Task: estimate the DFT-LDA result for PtNiGe (#62) (compare: structure).
Answer: theoretical band gap in LDA 0.00 eV

Q: What does DFT-LDA give for PtGd2 (#62) (compare: elements)?
A: The theoretical band gap in LDA is 0.00 eV.

Task: estimate the DFT-LDA result for Co4LaB4 (#86) (compare: mixture).
Answer: theoretical band gap in LDA 0.00 eV

Q: What does DFT-LDA give for BeBaSi (#194) (compare: mixture)?
A: The theoretical band gap in LDA is 0.00 eV.